Calculated properties

HSE06 gives tetragonal Si2ClF5 (space group I4mm, no. 107) a calculated minimum direct band gap of 5.605 eV and an orientationally averaged effective hole mass (harmonic average) of 3.603 m_0. PBEsol predicts that trigonal ordered Al0.5Ga0.5Sb (space group P3m1, no. 156) (3 + 3 superlattice) has a lattice thermal conductivity at 300 K, averaged over x, y and z of 26.17 W/(m·K), a phonon thermal conductivity κph in the plane normal to c at 300 K of 28.80 W/(m·K), a c-axis lattice thermal conductivity at 300 K of 20.90 W/(m·K) and an isotopically pure lattice thermal conductivity κ_pure at 300 K, averaged over x, y and z of 26.61 W/(m·K). QSGW gives argutite (GeO2) (+2% uniaxial strain along [001]) a calculated minimum direct band gap of 5.002 eV. Experimentally, unstrained GeO2 (rutile, P42/mnm) has a band gap of 4.68 eV. HSE06+BSE predicts that orthorhombic RbK2F3 (space group Immm, no. 71) has a ground-state direct-exciton binding energy of 1.708 eV, a lowest dipole-allowed exciton energy of 5.435 eV and a n(589 nm) with excitonic effects of 1.490. MS2 gives tetragonal Li2PtH4 (space group I4/mmm, no. 139) an atomic volume of 9.2 Å³ per atom. MS-PBEl predicts that Mo2W3N5 (space group P-6m2) (remark: doubtful: it includes the strain energy of another functional's geometry) has a heat of formation of -0.01 eV atom⁻¹. PBEsol gives orthorhombic Cu2ZnSiS2Se2 (space group Fmm2, no. 42) (-1% biaxial strain in the (001) plane) (remark: without LO-TO splitting) a highest optical phonon frequency at Γ of 459 cm^-1. PET-MAD-S 1.6 (machine-learned potential) predicts that Sc4As3S (space group Cmmm) (-2% biaxial strain in the (001) plane) has an atomic volume of 19.3 Å³ per atom. SevenNet-l3i5 (machine-learned potential) predicts that cubic YAg4Al (space group F-43m, no. 216) has a bulk modulus of 77 GPa. SCAN+rVV10 gives trigonal Sn2PtS6 (space group P-3m1, no. 164) an electron effective mass m* of 0.47 m_0. PET-OMat-S (machine-learned potential) predicts that orthorhombic ordered Hf0.5Zr0.5TaN (space group Imma, no. 74) has a VRH shear modulus G of 101.6 GPa, an E_Hill of 261.8 GPa, a highest Gamma-point phonon wavenumber of the calculated cell of 559.5 cm^-1, an alloy formation enthalpy from the P4/nmm parent compounds ZrTaN and HfTaN of 1.170 meV atom⁻¹, a ν_VRH of 0.289 and a polycrystalline longitudinal elastic wave velocity vl of 5.192 km/s. r2SCAN predicts that hexagonal VCrIr3Mn3 (space group P-6m2, no. 187) (+1% uniaxial strain along [11-20]) has an atomic volume of 12.5 Å³ per atom.